First-principles data

DFT-PBE predicts that BaSrTi2O6 (Fm-3m) (remark: doubtful: the cell and its end members may not have kept one structure) has a mixing enthalpy with respect to Pm-3m SrTiO3 and Pm-3m BaTiO3 of 7.483 meV/atom.